Simulation summary

The (110) surface of TiNbGe2Si2 (space group F222) (8.5 Å film) was studied in PET-OMAD-S (machine-learned potential), where its specific surface energy equals 2.3 J/m2.

the (111) L12 Fe3Ga surface (space group Pm-3m, cubic) (4.2-Å-thick slab) was studied in GGA-PBE (remark: doubtful: it includes the strain energy of another functional's geometry), where its specific surface energy equals 2.0 J/m2.

the (001) HfTiSi4 surface (space group P2/c, monoclinic) (12.1-Å-thick slab) was studied in GGA-PBE (remark: doubtful: it includes the strain energy of another functional's geometry), where its specific surface energy equals 1.8 J/m2.

Within MACE-MPA-0 (machine-learned potential), a (010)-oriented surface of tantalum pentoxide (Ta2O5) (space group Cmmm, orthorhombic) (19.5-Å-thick slab) is found to have a specific surface energy of 0.7 J/m2.